Simulation summary

AlSc3O6 in R-3, rhombohedral was studied in r2SCAN, where its bulk modulus B equals 194 GPa.